Simulation summary

With r²SCAN, we obtain for Al2CO (space group Pna21) a density of 3.06 g/cm³, an energy above competing phases of 82 meV/atom and a cohesive energy of 5.84 eV/atom. Experimentally, Al2CO (wurtzite, P63mc) has a density of 3.09 g/cm³ (X-ray density).
With r²SCAN, we obtain for TcMn4OsZn2C (space group Pmmm) a density of 9.30 g/cm³, an energy above competing phases of 93 meV/atom, a cohesive energy of 4.22 eV/atom and a states at Fermi level of 0.49 per eV per atom.
With r2SCAN+U, we obtain for delafossite CuCrO2 a density of 5.60 g/cm³ and an energy above competing phases of -59 meV/atom.
Calculations on Th11Os8Ta2B2O20 (space group P4/mmm) with r²SCAN yield a density of 12.46 g/cm³, an energy above competing phases of 29 meV/atom, a cohesive energy of 8.02 eV/atom and a states at Fermi level of 0.21 per eV per atom.
With r²SCAN, we obtain for Mn4Ni3CuAs4 (space group P-43m) a density of 6.96 g/cm³, a cohesive energy of 3.88 eV/atom and a states at Fermi level of 0.20 per eV per atom.
With r²SCAN, we obtain for SrNd2ZnO5 (space group Pna21) (no spin) a density of 6.55 g/cm³.
With r2SCAN+rVV10, we obtain for YPd3Bi3 (space group Cmcm) a density of 11.04 g/cm³, an energy above competing phases of 128 meV/atom, a cohesive energy of 4.12 eV/atom and a states at Fermi level of 0.46 per eV per atom.
Calculations on InIrTe (space group P3m1) with r2SCAN+rVV10 yield a density of 10.41 g/cm³, an energy above competing phases of 319 meV/atom, a cohesive energy of 4.25 eV/atom and a states at Fermi level of 0.66 per eV per atom.